{"compound": "a-HfO2 slab with 6.7 surface OH per nm²", "system": "reaction O-H* + HfCp(OMe)3 → O-Hf(OMe)3* + CpH (HfCp(OMe)3 = (cyclopentadienyl)trimethoxohafnium) at a full inhibitor layer of acetic acid (bound by AcOH + OH* → C2H3O2* + H2O; 6.7 per nm²), less one molecule per cell,, cell footprint 1.19 nm²", "method": "r2SCAN+rVV10", "remark": "a surface atom is drawn up, over an unknown barrier; an unconfirmed saddle; one patch of a glass that a learned potential made", "Bader charge of the reacting O atom at the transition state [e]": -1.31, "Bader charge of the reacting H atom at the transition state [e]": 0.35, "Bader charge of the reacting Hf atom at the transition state [e]": 2.62, "Bader charge of the reacting C atom at the transition state [e]": -0.19}
{"compound": "a-SiO2 slab with 4.1 surface OH per nm²", "system": "reaction O-H* + AlHMe2 → O-AlHMe* + CH4 (AlHMe2 = hydridodimethylaluminium) at a full inhibitor layer of (dimethylamino)trimethylsilane (bound by SiMe3(NMe2) + H* → SiC3H9* + C2H7N; 2.8 per nm²), cell footprint 1.45 nm²", "method": "r2SCAN+rVV10", "remark": "one patch of a glass that a learned potential made; the slab has a lower form", "Bader charge of the reacting O atom at the transition state [e]": -1.53, "Bader charge of the reacting H atom at the transition state [e]": 0.49, "Bader charge of the reacting Al atom at the transition state [e]": 2.41, "Bader charge of the reacting C atom at the transition state [e]": -0.71}